{"compound": "Al3Sc", "space_group": "Pm-3m, #221", "system": "Mg solute atom at an Al lattice site, coherent TB on (111),, a mirror twin", "method": "RPBE on rescaled r²SCAN geometries (VASP)", "remark": "not checked against measurements; the reference site may not be converged", "E_seg at the site nearest the fault plane, negative for binding [eV]": 0.039, "segregation energy at the lowest-energy site near the fault (negative = bound) [eV]": 0.015}
{"compound": "Cu_Ni substitutional defect 0.7 Å beneath the Ni-terminated (100) surface of δ-Ni2Si", "system": "axes b < a < c", "method": "r²SCAN+rVV10 on rescaled rev-vdW-DF2 geometries", "remark": "the same calculation in rev-vdW-DF2 missed its lab check on pure metals", "E_seg (vs. equivalent site 3.8 Å deep, negative when this site is preferred) [eV]": -0.43}
{"compound": "TeZn", "space_group": "F-43m, #216", "system": "Zn-site Ca at the (111) ISF, charge 0", "method": "HSE06 on r²SCAN geometries", "remark": "not checked against measurements", "E_seg at the site nearest the fault plane, negative for binding [eV]": -0.087}
{"compound": "S in place of one Si atom in the top plane of the Si-terminated MnP-type RhSi(011) surface", "system": "axes b < a < c", "method": "BEEF-vdW on rescaled rev-vdW-DF2 geometries", "remark": "the same calculation in rev-vdW-DF2 missed its lab check on pure metals; reference state: run without spin, though it may be magnetic", "E_seg (vs. equivalent site 4.2 Å deep, negative when this site is preferred) [eV]": -1.43}
{"compound": "Ru", "space_group": "P6_3/mmc, #194", "system": "Zr solute atom at an Ru lattice site, coherent TB on (10-11),", "method": "DFT-r2SCAN", "remark": "not checked against measurements; the reference site may not be converged", "segregation energy E_seg at the fault-plane site with the smaller atomic volume, negative if segregation is favourable [eV]": 0.296, "segregation energy at the lowest-energy site near the fault (negative = bound) [eV]": -0.591}
{"compound": "GaN", "space_group": "P6_3mc, #186", "system": "Ge solute atom at an N lattice site near the I2 SF on (0001), charge -1", "method": "HSE06 on r²SCAN geometries", "remark": "not checked against measurements", "dopant segregation energy at the site closest to the fault plane, taken from the side of the polar fault with the lower dopant energy, negative values meaning segregation is favored [eV]": -0.044, "dopant segregation energy at the most favorable site near the fault, taken from the side of the polar fault with the lower dopant energy, negative values meaning segregation is favored [eV]": -0.067}
{"compound": "B in place of one Sc atom 2.6 Å below the Sc-terminated ScSi(010) surface", "system": "axes c < a < b, B relaxes off the site", "method": "rev-vdW-DF2", "remark": "this method missed its lab check on pure metals; metastable, as a structure with a displaced host atom lies over 1 eV lower; reference state: run without spin, though it may be magnetic", "E_seg (vs. equivalent site 4.8 Å deep, negative when this site is preferred) [eV]": 0.20}
{"compound": "GaP", "space_group": "F-43m, #216", "system": "S_P at the (110) APB, after sliding sideways from the ideal structure, charge +1", "method": "r²SCAN (VASP)", "remark": "not checked against measurements", "E_seg at the site nearest the fault plane, negative for binding [eV]": 0.569, "segregation energy at the lowest-energy site near the fault (negative = bound) [eV]": -0.057}
{"compound": "CSi", "space_group": "P6_3mc, #186", "system": "Sc_Si substitutional defect at a (0001) double Shockley SF (DSSF) with (6,2) stacking, 4H polytype, Zhdanov numbers counted towards the Si face, charge -1", "method": "HSE06 on r²SCAN geometries (VASP)", "remark": "not checked against measurements; uncertain by about 0.01 eV from the potential step across the fault", "energy change on moving the guest from a bulk cubic site on its lower-energy side of the polar fault to the site nearest the fault plane (negative if bound) [eV]": 0.423, "energy change on moving the guest from a bulk cubic site on its lower-energy side of the polar fault to the lowest-energy site near the fault (negative if bound) [eV]": 0.264}
{"compound": "Re", "space_group": "P6_3/mmc, #194", "system": "Ag solute atom at an Re lattice site near the I2 SF on (0001)", "method": "PBEsol on r²SCAN geometries", "remark": "not checked against measurements", "E_seg at the site nearest the fault plane, negative for binding [eV]": 0.117, "segregation energy at the lowest-energy site near the fault (negative = bound) [eV]": 0.029}
{"compound": "InSb", "space_group": "F-43m, #216", "system": "interstitial helium at an intrinsic stacking fault on the (111) plane, charge 0", "method": "HSE06 on r²SCAN geometries (VASP)", "remark": "not checked against measurements", "minimum segregation energy over the fault sites (E_seg < 0 when bound) [eV]": -0.100}
{"compound": "AlN", "space_group": "P6_3mc, #186", "system": "Tl substituting for Al at the I1 intrinsic stacking fault on (0001), charge 0", "method": "HSE06 on r²SCAN geometries", "remark": "not checked against measurements", "E_seg at the site nearest the fault plane, negative for binding [eV]": -0.129, "segregation energy at the lowest-energy site near the fault (negative = bound) [eV]": -0.197}
{"compound": "InP", "space_group": "F-43m, #216", "system": "Si_In at the (110) APB, after sliding sideways from the ideal structure, charge +1", "method": "HSE06 on r²SCAN geometries", "remark": "not checked against measurements; the reference site may not be converged", "E_seg at the site nearest the fault plane, negative for binding [eV]": -0.170}
{"compound": "InN", "space_group": "P6_3mc, #186", "system": "C_N at the inversion domain boundary with the IDB* structure on the (10-10) plane, charge -1", "method": "DFT-r2SCAN", "remark": "not checked against measurements", "E_seg at the site nearest the fault plane, negative for binding [eV]": 0.147, "segregation energy at the lowest-energy site near the fault (negative = bound) [eV]": -0.039}
{"compound": "OZn", "space_group": "P6_3mc, #186", "system": "Na interstitial at the (10-10) IDB* inversion domain boundary, charge +1", "method": "DFT-r2SCAN", "remark": "not checked against measurements", "minimum segregation energy over the fault sites (E_seg < 0 when bound) [eV]": -0.770}
{"compound": "Pt", "space_group": "Fm-3m, #225", "system": "Sn_Pt at the unstable stacking fault along the 1/6[11-2] slip path on (111)", "method": "PBEsol on r²SCAN geometries", "remark": "not checked against measurements", "E_seg at the site nearest the fault plane, negative for binding [eV]": -0.153}
{"compound": "GaSb", "space_group": "F-43m, #216", "system": "C_Sb at the (110) APB, charge -1", "method": "PBEsol on rescaled r²SCAN geometries (VASP)", "remark": "not checked against measurements", "E_seg at the site nearest the fault plane, negative for binding [eV]": 0.173, "segregation energy at the lowest-energy site near the fault (negative = bound) [eV]": -0.012}
{"compound": "Mo", "space_group": "Im-3m, #229", "system": "Ca_Mo at the unstable stacking fault along the 1/2[11-1] slip path on (112)", "method": "RPBE on r²SCAN geometries", "remark": "not checked against measurements; the reference site may not be converged", "E_seg at the site nearest the fault plane, negative for binding [eV]": -0.904}
{"compound": "Ir", "space_group": "Fm-3m, #225", "system": "Li solute atom at an Ir lattice site, coherent TB on (111),", "method": "DFT-r2SCAN", "remark": "not checked against measurements", "E_seg at the site nearest the fault plane, negative for binding [eV]": -0.222}
{"compound": "ZnS", "space_group": "F-43m", "system": "I on S's site at the intrinsic stacking fault on (111), charge +1", "method": "HSE06 on r²SCAN geometries", "remark": "not checked against measurements", "dopant segregation energy at the site closest to the fault plane, taken from the side of the polar fault with the lower dopant energy, negative values meaning segregation is favored [eV]": 0.009, "dopant segregation energy at the most favorable site near the fault, taken from the side of the polar fault with the lower dopant energy, negative values meaning segregation is favored [eV]": -0.012}
{"compound": "B_Si defect 3.0 Å beneath the Co/Si-terminated (100) surface of CoSi", "method": "r²SCAN+rVV10 on rescaled rev-vdW-DF2 geometries", "remark": "the same calculation in rev-vdW-DF2 missed its lab check on pure metals; the slab may have a lower magnetic state", "E_seg (vs. equivalent site 4.4 Å deep, negative when this site is preferred) [eV]": 0.01}
{"compound": "AsIn", "space_group": "F-43m, #216", "system": "interstitial copper at an intrinsic stacking fault on the (111) plane, charge +1", "method": "HSE06 on r²SCAN geometries (VASP)", "remark": "not checked against measurements; uncertain by about 0.005 eV from the potential step across the fault", "minimum segregation energy over sites in the planar fault, for the side of the polar fault on which the defect has the lower energy, negative if bound to the fault [eV]": 0.002}
{"compound": "CdS", "space_group": "P63mc", "system": "N on S's site at the I2 stacking fault on (0001), charge -1", "method": "PBEsol on r²SCAN geometries", "remark": "not checked against measurements", "dopant segregation energy at the site closest to the fault plane, taken from the side of the polar fault with the lower dopant energy, negative values meaning segregation is favored [eV]": 0.043, "dopant segregation energy at the most favorable site near the fault, taken from the side of the polar fault with the lower dopant energy, negative values meaning segregation is favored [eV]": 0.014}
{"compound": "Al", "space_group": "Fm-3m, #225", "system": "Pb_Al at the unstable stacking fault along the 1/6[11-2] slip path on (111)", "method": "DFT-r2SCAN", "remark": "not checked against measurements", "E_seg at the site nearest the fault plane, negative for binding [eV]": -0.219, "change in fault energy per 1% of sites, estimated for a dilute random solid solution [mJ/m²]": -12.3}
{"compound": "AlSb", "space_group": "F-43m, #216", "system": "Al-site Zn at the (111) ISF, charge -1", "method": "r²SCAN (VASP)", "remark": "not checked against measurements; uncertain by about 0.005 eV from the potential step across the fault", "dopant segregation energy at the site closest to the fault plane, taken from the side of the polar fault with the lower dopant energy, negative values meaning segregation is favored [eV]": 0.018, "dopant segregation energy at the most favorable site near the fault, taken from the side of the polar fault with the lower dopant energy, negative values meaning segregation is favored [eV]": 0.006}
{"compound": "W", "space_group": "Im-3m", "system": "Cd on W's site at the coherent twin boundary on (112)", "method": "PBEsol on r²SCAN geometries", "remark": "not checked against measurements", "E_seg at the site nearest the fault plane, negative for binding [eV]": -0.139, "segregation energy at the lowest-energy site near the fault (negative = bound) [eV]": -0.394}
{"compound": "substitutional O on the Ta site 0.6 Å below the N-terminated ε-TaN(10-11) surface", "system": "O relaxes off the site", "method": "RPBE on rescaled rev-vdW-DF2 geometries", "remark": "the same calculation in rev-vdW-DF2 missed its lab check on pure metals; metastable, as the impurity lies over 1 eV lower away from the site; reference state: metastable, as a structure with a displaced host atom lies over 1 eV lower", "E_seg (vs. equivalent site 3.7 Å deep, negative when this site is preferred) [eV]": -2.38}
{"compound": "Si2Ta", "space_group": "P6_222, #180", "system": "chromium on the tantalum sublattice at the (0001) stacking fault, with a shift of 1/6[2-1-10]", "method": "DFT-r2SCAN", "remark": "not checked against measurements", "E_seg at the site nearest the fault plane, negative for binding [eV]": 0.285, "segregation energy at the lowest-energy site near the fault (negative = bound) [eV]": -0.024, "change in fault energy per 1% of sites, estimated for a dilute random solid solution [mJ/m²]": 0.0}
{"compound": "single cobalt atom substituted into the tantalum lattice 2.2 Å beneath the (110) face", "method": "RPBE on rescaled rev-vdW-DF2 geometries", "remark": "the same calculation in rev-vdW-DF2 missed its lab check on pure metals; its moment differs between functionals, so its structure may too; reference state: a lower magnetic state may have been missed", "E_seg (vs. equivalent site 4.6 Å deep, negative when this site is preferred) [eV]": 0.27}
{"compound": "AlNi", "space_group": "Pm-3m, #221", "system": "Pt_Al at the (112) APB, with a shift of 1/2[11-1]", "method": "DFT-r2SCAN", "remark": "not checked against measurements; may be too low, as whole planes slid", "E_seg at the site nearest the fault plane, negative for binding [eV]": -0.800}
{"compound": "Ge", "space_group": "P6_3/mmc, #194", "system": "substitutional Ga on the Ge site at the I3 (T2) (0001) stacking fault, charge -1", "method": "r²SCAN (VASP)", "remark": "not checked against measurements", "E_seg at the site nearest the fault plane, negative for binding [eV]": -0.008, "segregation energy at the lowest-energy site near the fault (negative = bound) [eV]": -0.010}
{"compound": "Au", "space_group": "Fm-3m, #225", "system": "Bi_Au at the unstable stacking fault along the 1/6[11-2] slip path on (111)", "method": "RPBE on r²SCAN geometries", "remark": "not checked against measurements", "E_seg at the site nearest the fault plane, negative for binding [eV]": -0.131}